Computed values

hexagonal PdCu₃ [P6₃/mmc, no. 194], neutral N interstitial defect (Nᵢ), 24-atom simulation cell, Pd-rich chemical potentials by DFT (LDA) (remark: doubtful: it includes the strain energy of another functional's geometry) => energy of formation 0.63 eV
CdSnSe2 [P-1], neutral Sn vacancy (site 2 of 2), 24-atom cell, from the pure elements by rev-vdW-DF2 (remark: doubtful: it includes the strain energy of another functional's geometry) => energy of formation 0.90 eV
triclinic SrAu₁₀Zn₂ [P1̄, no. 2], neutral Au vacancy (V_Au) (14-fold site), 26-atom cell, μi = μi(pure element) by hybrid DFT (HSE06) (remark: doubtful: it includes the strain energy of another functional's geometry) => energy of formation 0.47 eV
monoclinic SnSi₂Ge₃ [Cc, no. 9], neutral Sn vacancy (V_Sn), 36-atom cell, μi = μi(pure element) by DFT (r2SCAN) (remark: doubtful) => energy of formation 2.85 eV
trigonal GaAlBP₃ [P3m1, no. 156], neutral antisite Al on the B sublattice (Al_B), 54-atom cell, μi = μi(pure element) by hybrid DFT (HSE06) => energy of formation -2.08 eV
Rb2As3 [Fmmm], neutral As vacancy (site 2 of 2), 30-atom cell, As-rich by WC (remark: doubtful: it includes the strain energy of another functional's geometry) => energy of formation 1.07 eV
orthorhombic Ba₃Sr₂Ca [Cmmm, no. 65], neutral O interstitial defect (Oᵢ), 24-atom cell, μi = μi(pure element) by hybrid DFT (HSE06) (remark: doubtful: it includes the strain energy of another functional's geometry) => energy of formation -5.11 eV
triclinic La₃In₃Ga [P1̄, no. 2], neutral Ga vacancy (V_Ga), 28-atom cell, μi = μi(pure element) by DFT (PBEsol) => energy of formation 2.00 eV
HgI₂, neutral Hg vacancy (V_Hg) in a sheet, 24-atom simulation cell, Hg-rich chemical potentials by r2SCAN+rVV10 => energy of formation 1.45 eV
tetragonal Rb₂KTeH [P4/mmm, no. 123], neutral H vacancy (V_H), 40-atom cell, μi = μi(pure element) by vdW-DF-cx (remark: doubtful: it includes the strain energy of another functional's geometry) => energy of formation 1.45 eV
triclinic Ca₂Mn₂O₂SSe [P1, no. 1], neutral Mn vacancy (V_Mn) (9-fold site), 32-atom cell, μi = μi(pure element) by DFT (PBEsol) (remark: doubtful: it relaxed to a cell whose proportions differ from the given one's by over 8%) => energy of formation 2.01 eV
triclinic Cs₂Al₂P₂O₉ [P1̄, no. 2], neutral O vacancy (V_O) (site 4 of 5), 45-atom cell, μi = μi(pure element) by hybrid DFT (HSE06) (remark: doubtful: it includes the strain energy of another functional's geometry) => energy of formation 4.33 eV